DFT results

| Compound | Case | Method | Hirshfeld charge on each Nb atom [e] | Least positive Hirshfeld charge on one F atom [e] | Most positive Hirshfeld charge on one F atom [e] |
|---|---|---|---|---|---|
| gaseous [NbF5]2 | name: niobium pentafluoride dimer | ωB97X-D3(BJ) | 1.08 | -0.23 | -0.20 |